r2SCAN meta-GGA gives Ta₄Nb₄NiPd₃ intermetallic (I4mm) (under 6 GPa pressure) a volume strain εV of -2.768 %. GGA-PBEsol gives PdNiCuIn intermetallic (P1̄) a Γ-point frequency of the computational cell's topmost phonon branch of 236.6 cm^-1.